* non-crystalline Si4O5N2, one H2O molecule, site of lowest insertion energy in one supercell, nearest atom of the unperturbed glass 2.66 Å from its center, tightest contact H–O 2.11 Å: PBE0-D3(BJ) on r2SCAN+rVV10 geometries (remark: not checked against measurements; a learned potential made the glass; for the intact gas, which may also react with the glass) energy of solution from the gas phase (negative if energetically favourable) -0.59 eV
* clean Ru(0001) surface, reaction [C4H9S]* + Ru(cymene)(chd) → [C4H9S]Ru(cymene)* + chd (Ru(cymene)(chd) = (1,3-cyclohexadiene)(p-cymene)ruthenium) at a full inhibitor layer of butanethiol (bound by BuSH → C4H9S* + ½ H2; 5.7 per nm²), less one molecule per cell,, 1.57 nm² surface unit cell: rev-vdW-DF2//r2SCAN+rVV10 (remark: not checked against measurements; from a constrained structure, not a true saddle; its electronic state is in doubt) E_TS relative to the separated reactants 4.58 eV, activation barrier from the adsorbed state 5.30 eV
* polar orthorhombic HfO2 (space group Pca2₁), -3% biaxially strained (011) film, homogeneous polarization reversal by polar/spacer layer interchange: DFT-LDA (remark: the same calculation in r2SCAN+rVV10 missed its lab check; real films switch at far lower fields) intrinsic switching field from the maximum slope of the energy path, forward 16.2 MV/cm, intrinsic E_c from the steepest slope of the path (backward) 16.1 MV/cm
* freestanding (-111)-oriented monoclinic HfO2 (P21/c) thin film with a thickness of 6 cation layers, bare, doped with 1 Al for Hf and 1 interstitial H per 44 Å² cell, dopants in the second cation layer: r2SCAN+rVV10 (remark: not checked against measurements) solution energy E_sol of Al from corundum and H2O, with release of monoclinic HfO2 0.849 eV per Al, change in vacuum-level offset upon doping (face nearer the dopants minus far face) 0.16 eV